Simulation summary

chlorinated m-HfO2(-111) with 2.3 on-top Cl and 6.9 bridge-site Cl per nm², recoil ejection of O from the surface, oxygen at a depth of 2.20 Å from the slab's highest atom, attached through 3 O–Hf bonds, recoiling perpendicularly outward, 0 K, 1.31 nm² cell | r2SCAN (remark: not checked against measurements) | unrelaxed removal energy of neutral O (all atoms fixed): 9.23 eV